| Compound | Space group | Case | Method | Result | lab value |
|---|---|---|---|---|---|
| ordered HfTe0.5Se1.5 | P-3m1 | - | DFT-HSE06 | computed energy band gap 0.53 eV | - |
| Hf2ON2 | C2/c | (11-1)-oriented surface | DFT-r2SCAN | γ_surf 1.65 J/m² | - |
| sodium lanthanum titanium oxide NaLaTi2O6 | R32 | - | DFT-HSE06 | computed energy band gap 3.62 eV | - |
| iron molybdenum oxide Fe2Mo3O12 | Ia-3d | - | r2SCAN+U | maximum atomic magnetic moment μ_max 4.05 μB; net magnetization 0.00 T; lowest energy among non-FM spin configurations, referenced to FM -10 meV per magnetic atom | Fe2Mo3O12 (P21/c): ordered moment = 4.34 μB (for Fe, neutron diffraction) |
| magnesium scandium telluride Mg2ScTe4 | R-3m | - | r2SCAN+rVV10 | formation energy per atom -0.90 eV/atom | - |
| nickel cobalt oxide Ni7Co2O10 | P-1 | - | r2SCAN+U | formation energy per atom -1.17 eV/atom | - |
| MgAlSbTe | Pc | - | r2SCAN+rVV10 | formation energy per atom -0.58 eV/atom | - |
| LiAl5O2N4 | Pmc21 | - | DFT-r2SCAN | atomic volume 10.3 Å³/atom | - |